DFT results

SiO2 on (001) silicon (model 3), Si dangling bond (backed by three Si, a centre of the Pb family) near the interface, 0.9 Å into the Si from interface 1, total charge 0, reaction: Si-H + HF → Si-F + H2 | HSE06 + transition-state theory with a kT/h prefactor (remark: one path at one site in one model; not checked against measurements) | log10(kf/s⁻¹) with zero-point energy correction at 125 °C: -6.1 | log10(kf/s⁻¹) with zero-point energy correction at 400 °C: 1.9
near-interface Si-O bond in HfO2/SiO2 on Si(110), 1.0 Å into the amorphous SiO2 from interface 1, the upper (110) face of Si against SiO2, total charge 0, reaction: among the atoms of Si-O + H2, a step that breaks H-H and forms O-H and Si-H | RPBE + transition-state theory with a kT/h prefactor (remark: one path at one site in one model; a more direct path may be much lower; may include a change elsewhere in the stack; the reactants have a lower arrangement; not checked against measurements) | log10(kf/s⁻¹) with zero-point energy correction at 125 °C: -1.4 | log10(kf/s⁻¹) with zero-point energy correction at 400 °C: 4.7
Si_2O≡Si dangling bond near the Si(001)/HfO2 interface, 0.4 Å into the Si from interface 1, the upper (001) face of Si against HfO2, total charge 0, reaction: Si-H + HF → Si-F + H2 | HSE06 + transition-state theory with a kT/h prefactor (remark: one path at one site in one model; not checked against measurements) | log10(kf/s⁻¹) with zero-point energy correction at 125 °C: 4.4 | log10(kf/s⁻¹) with zero-point energy correction at 400 °C: 8.1 | common logarithm of the zero-point-corrected back-reaction rate in s⁻¹ at 125 °C: -9.7 | common logarithm of the zero-point-corrected back-reaction rate in s⁻¹ at 400 °C: -0.2
vacant O site near the boundary between Al2O3 and GaN(0001), 1.1 Å into the amorphous Al2O3 from interface 1, the Ga face, (0001), of GaN against Al2O3, total charge +2, reaction: H in the O vacancy + H on a nearby anion → the vacancy + H2 | r²SCAN + transition-state theory with a kT/h prefactor (remark: one path at one site in one model; not checked against measurements) | log10(kf/s⁻¹) with zero-point energy correction at 125 °C: 7.4 | log10(kf/s⁻¹) with zero-point energy correction at 400 °C: 9.9 | common logarithm of the zero-point-corrected back-reaction rate in s⁻¹ at 125 °C: 7.9 | common logarithm of the zero-point-corrected back-reaction rate in s⁻¹ at 400 °C: 10.2
V_O near the SiO2/relaxed Si0.25Ge0.75(001) interface, 1.4 Å into the amorphous SiO2 from interface 1, total charge 0, reaction: Si-Si + H2 → Si-H + H-Si | r²SCAN+rVV10 + transition-state theory with a kT/h prefactor (remark: one path at one site in one model; the reactants have a lower arrangement; not checked against measurements) | log10(kf/s⁻¹) with zero-point energy correction at 125 °C: -19.5 | log10(kf/s⁻¹) with zero-point energy correction at 400 °C: -6.0
near-interface As-Ga3 dangling bond for HfO2 on GaAs(110), 1.2 Å into the GaAs from interface 2, the lower (110) face of GaAs against HfO2, total charge 0, reaction: As• + NH3 → As-NH2 + H | HISS + transition-state theory with a kT/h prefactor (remark: one path at one site in one model; the released atom ends up bonded, not free; not checked against measurements) | log10(kf/s⁻¹) with zero-point energy correction at 125 °C: -16.4 | log10(kf/s⁻¹) with zero-point energy correction at 400 °C: -4.2 | common logarithm of the zero-point-corrected back-reaction rate in s⁻¹ at 125 °C: 8.8 | common logarithm of the zero-point-corrected back-reaction rate in s⁻¹ at 400 °C: 10.7
O vacancy near the interface of orthorhombic HfO2(100) on amorphous Al2O3, 0.7 Å into the amorphous Al2O3 from interface 1, total charge +1, reaction: H in the O vacancy → the vacancy + H on a nearby anion | r²SCAN + transition-state theory with a kT/h prefactor (remark: one path at one site in one model; an end point may not be fully relaxed; not checked against measurements) | log10(kf/s⁻¹) with zero-point energy correction at 125 °C: -34.5 | log10(kf/s⁻¹) with zero-point energy correction at 400 °C: -14.9
normal Ge-O bond in the near-interface region of the Al2O3/Ge(001) stack, 0.1 Å into the amorphous Al2O3 from interface 1, the upper (001) face of Ge against Al2O3, total charge 0, reaction: Ge-O + H2 → Ge-H + H-O | HSE06 + transition-state theory with a kT/h prefactor (remark: one path at one site in one model; not checked against measurements) | log10(kf/s⁻¹) with zero-point energy correction at 125 °C: 4.5 | log10(kf/s⁻¹) with zero-point energy correction at 400 °C: 8.2 | common logarithm of the zero-point-corrected back-reaction rate in s⁻¹ at 125 °C: 6.0 | common logarithm of the zero-point-corrected back-reaction rate in s⁻¹ at 400 °C: 9.1
near-interface Ga-O bond in amorphous SiO2/β-Ga2O3(-201), 0.0 Å into the β-Ga2O3 from interface 1, total charge 0, reaction: Ga-O + HCl → Ga-Cl + H-O | HSE06 + transition-state theory with a kT/h prefactor (remark: one path at one site in one model; the bonds that change differ from those named; not checked against measurements) | log10(kf/s⁻¹) with zero-point energy correction at 125 °C: -3.6 | log10(kf/s⁻¹) with zero-point energy correction at 400 °C: 3.4 | common logarithm of the zero-point-corrected back-reaction rate in s⁻¹ at 125 °C: -5.4 | common logarithm of the zero-point-corrected back-reaction rate in s⁻¹ at 400 °C: 2.3
O vacancy near the interface of amorphous SiO2 on rutile SnO2(101), 1.9 Å into the rutile SnO2 from interface 1, total charge +1, reaction: H in the O vacancy → the vacancy + H on a nearby anion | HISS + transition-state theory with a kT/h prefactor (remark: one path at one site in one model; a route with other bond changes is lower; not checked against measurements) | log10(kf/s⁻¹) with zero-point energy correction at 125 °C: -17.0 | log10(kf/s⁻¹) with zero-point energy correction at 400 °C: -4.5 | common logarithm of the zero-point-corrected back-reaction rate in s⁻¹ at 125 °C: -16.6 | common logarithm of the zero-point-corrected back-reaction rate in s⁻¹ at 400 °C: -4.3
an O vacancy near the interface of orthorhombic Hf0.5Zr0.5O2(100) on amorphous Al2O3, 2.1 Å into the orthorhombic Hf0.5Zr0.5O2 from interface 1, total charge +1, reaction: H in the O vacancy → the vacancy + H on a nearby anion | HISS + transition-state theory with a kT/h prefactor (remark: one path at one site in one model; not checked against measurements) | log10(kf/s⁻¹) with zero-point energy correction at 125 °C: -27.1 | log10(kf/s⁻¹) with zero-point energy correction at 400 °C: -10.5
SiO2 on Si0.75Ge0.25(001) strained to the silicon lattice, Si dangling bond (backed by two Si and one Ge, a model of the Pb1 centre) near the interface, 1.0 Å into the Si0.75Ge0.25 from interface 1, total charge -1, reaction: Si-H → H in one of that atom's back bonds | r²SCAN + transition-state theory with a kT/h prefactor (remark: one path at one site in one model; a carrier stays in the bands, so the reacting atoms have another charge; the same calculation in HSE06 missed its lab check) | log10(kf/s⁻¹) with zero-point energy correction at 125 °C: -11.3 | log10(kf/s⁻¹) with zero-point energy correction at 400 °C: -1.2
V_O near the a-Hf0.5Zr0.5O2/a-SiO2 interface, 1.3 Å into the amorphous Hf0.5Zr0.5O2 from interface 2, total charge +1, reaction: H in the O vacancy → the vacancy + H on a nearby anion | HISS + transition-state theory with a kT/h prefactor (remark: one path at one site in one model; not checked against measurements) | log10(kf/s⁻¹) with zero-point energy correction at 125 °C: -23.6 | log10(kf/s⁻¹) with zero-point energy correction at 400 °C: -8.5 | common logarithm of the zero-point-corrected back-reaction rate in s⁻¹ at 125 °C: 8.0 | common logarithm of the zero-point-corrected back-reaction rate in s⁻¹ at 400 °C: 10.3
near-interface V_O, monoclinic HfO2(001) on amorphous SiO2, 6.0 Å into the amorphous SiO2 from interface 1, total charge 0, reaction: Si-Si + HCl → Si-Cl + H-Si | HSE06 + transition-state theory with a kT/h prefactor (remark: one path at one site in one model; the reactants have a lower arrangement; not checked against measurements) | log10(kf/s⁻¹) with zero-point energy correction at 125 °C: -3.2 | log10(kf/s⁻¹) with zero-point energy correction at 400 °C: 3.6
a C dangling bond (backed by three Si) near the interface of SiO2 on the polar faces of 4H-SiC, 0.8 Å into the 4H-SiC from interface 2, the C face, (000-1), of 4H-SiC against SiO2, total charge +1, reaction: among the atoms of C-H + H on an anion, a step that breaks O-H and forms C-H | HSE06 + transition-state theory with a kT/h prefactor (remark: one path at one site in one model; a more direct path may be much lower; the reactants have a lower arrangement; this method missed its lab check) | log10(kf/s⁻¹) with zero-point energy correction at 125 °C: -3.5 | log10(kf/s⁻¹) with zero-point energy correction at 400 °C: 3.5
an O vacancy near the interface of SiO2 on Si0.5Ge0.5(001) strained to Si, 2.0 Å into the amorphous SiO2 from interface 1, total charge 0, reaction: Si-Si + H2 → Si-H + H-Si | r²SCAN + transition-state theory with a kT/h prefactor (remark: one path at one site in one model; may include a change elsewhere in the stack; not checked against measurements) | log10(kf/s⁻¹) with zero-point energy correction at 125 °C: -9.6 | log10(kf/s⁻¹) with zero-point energy correction at 400 °C: -0.2 | common logarithm of the zero-point-corrected back-reaction rate in s⁻¹ at 125 °C: -15.5 | common logarithm of the zero-point-corrected back-reaction rate in s⁻¹ at 400 °C: -3.7
N dangling bond (backed by three Ga) near the interface of SiO2 on the polar faces of Al0.25Ga0.75N, 1.0 Å into the Al0.25Ga0.75N from interface 2, the N face, (000-1), of Al0.25Ga0.75N against SiO2, total charge 0, reaction: N-H + H′2 → N-H′ + HH′ | HISS + transition-state theory with a kT/h prefactor (remark: one path at one site in one model; not checked against measurements) | log10(kf/s⁻¹) with zero-point energy correction at 125 °C: -33.8 | log10(kf/s⁻¹) with zero-point energy correction at 400 °C: -14.5 | common logarithm of the zero-point-corrected back-reaction rate in s⁻¹ at 125 °C: -33.8 | common logarithm of the zero-point-corrected back-reaction rate in s⁻¹ at 400 °C: -14.5
O vacancy near the interface of an amorphous SiO2 layer on a MoS2 monolayer, 3.2 Å into the amorphous SiO2 from interface 1, total charge 0, reaction: Si-Si + H2O → Si-OH + H-Si | HSE06+D3(BJ) + transition-state theory with a kT/h prefactor (remark: one path at one site in one model; an end point may not be fully relaxed; may include a change elsewhere in the stack; the reactants have a lower arrangement; not checked against measurements) | log10(kf/s⁻¹) with zero-point energy correction at 125 °C: 0.0 | log10(kf/s⁻¹) with zero-point energy correction at 400 °C: 5.5
Ga DB backed by three N atoms near the Al0.25Ga0.75N(0001)/Al2O3 interface, 0.9 Å into the Al0.25Ga0.75N from interface 1, the Ga face, (0001), of Al0.25Ga0.75N against Al2O3, total charge 0, reaction: Ga-H + NH3 → Ga-NH2 + H2 | r²SCAN+rVV10 + transition-state theory with a kT/h prefactor (remark: one path at one site in one model; an end point may not be fully relaxed; not checked against measurements) | log10(kf/s⁻¹) with zero-point energy correction at 125 °C: 5.7 | log10(kf/s⁻¹) with zero-point energy correction at 400 °C: 8.8 | common logarithm of the zero-point-corrected back-reaction rate in s⁻¹ at 125 °C: 4.3 | common logarithm of the zero-point-corrected back-reaction rate in s⁻¹ at 400 °C: 8.1
near-interface Ge dangling bond backed by three Ge, HfO2 on Ge(001), 0.6 Å into the Ge from interface 1, the upper (001) face of Ge against HfO2, total charge 0, reaction: Ge-H → bare Ge + H in a nearby bond | HSE06 + transition-state theory with a kT/h prefactor (remark: one path at one site in one model; a route with other bond changes is lower; the bonds that change differ from those named; not checked against measurements) | log10(kf/s⁻¹) with zero-point energy correction at 125 °C: -10.8 | log10(kf/s⁻¹) with zero-point energy correction at 400 °C: -0.9 | common logarithm of the zero-point-corrected back-reaction rate in s⁻¹ at 125 °C: 4.1 | common logarithm of the zero-point-corrected back-reaction rate in s⁻¹ at 400 °C: 7.9
Ga DB backed by three N atoms near the GaN(0001)/Al2SiO5 interface, 0.9 Å into the GaN from interface 1, the Ga face, (0001), of GaN against Al2SiO5, total charge 0, reaction: among the atoms of Ga• + H2, a step that breaks H-H and forms Ga-H | r²SCAN + transition-state theory with a kT/h prefactor (remark: one path at one site in one model; a more direct path may be much lower; not checked against measurements) | log10(kf/s⁻¹) with zero-point energy correction at 125 °C: 7.2 | log10(kf/s⁻¹) with zero-point energy correction at 400 °C: 9.8